{"compound": "MgIn14Sn", "space_group": "Amm2", "method": "DFT-r2SCAN", "energy of formation [eV per atom]": 0.00}